Calculated properties

monolayer PtS2 on Ca2N; r²SCAN+rVV10 with HSE06 band edges (remark: the sheet didn't stay whole; this method failed a lab check: a barrier's change between two contacts, against spectra); electron barrier: 0.936 eV; hole barrier: 1.71 eV
Fm-3m Au (111) grown on Cmcm Pd3S (111); r²SCAN+rVV10; work of separation: 2.60 J/m²; shortest distance across: 2.60 Å; contact potential: 0.392 eV
R-3c Ga2O3 (10-11) covered by P42/mnm Bi2MgO6 (100); r²SCAN+rVV10 with HSE06 band edges; valence offset (film less substrate): -0.684 eV; conduction offset (film less substrate): -4.25 eV
hexagonal ThTa3Ni2 intermetallic [P6/mmm], (20-21)-oriented surface, no spin; r2SCAN; surface energy: 2.1 J/m2
Pm-3m SrZrO3 (100) covered by Fm-3m CaSe (100); r²SCAN+rVV10 with HSE06 band edges; valence offset (film less substrate): 2.38 eV; conduction offset (film less substrate): 0.379 eV
P-3m1 Co2AlSi2 (01-11) grown on I41/amd Mo2N (100); r²SCAN+rVV10; work of separation: 3.12 J/m²; shortest distance across: 1.96 Å; contact potential: 0.720 eV
P-6m2 MoP (10-11) grown on Pmc21 AlGaN2 (010) [wurtzite (10-10)], lattice match 2; r²SCAN+rVV10 (remark: this method failed a lab check: work of separation); work of separation: 2.00 J/m²
Lu2Mo4Ga3C3 i-MAX phase; r2SCAN; shear modulus: 94 GPa; Young's modulus: 238 GPa
Fm-3m KCl (100) grown on Pm-3m TlCl (100), lattice match 2; r²SCAN+rVV10; work of separation: 0.144 J/m²; shortest distance across: 3.30 Å; interface dipole: -0.209 eV
Si/Ge heterojunction (substrate: Si0.25Ge0.75(001)); HSE06+SOC; electron barrier from the first layer into the second: 0.727 eV; hole barrier from the first layer into the second: -0.651 eV; calculated first layer's gap: 0.627 eV; calculated second layer's gap: 0.704 eV; vs experiment: the interface of Si with Ge: conduction band offset 0.23 eV (in size, 298 K, n-Ge on p-Si heterojunction, capacitance-voltage), valence band offset 0.4 eV (in size, polycrystalline Ge film on n-type and p-type Si)
orthorhombic Zr3BeB5 (zirconium beryllium boride) [Cmcm], partner: Mg(0001); r2SCAN; work of adhesion to Mg(0001) by r2SCAN: 3.64 J/m²; wetting ratio with Mg(0001) by r2SCAN: 2.98
MgPdP [F-43m]; r2SCAN; shear modulus: 28 GPa; Young's modulus: 76 GPa